Simulation summary

Task: estimate the PBEsol result for hexagonal FeSn$_8$ (P$\bar{6}$2m).
Answer: average volume per atom 24 Å³ per atom

Task: estimate the PBEsol result for monoclinic NiAu$_5$ (P2/m).
Answer: average volume per atom 16 Å³ per atom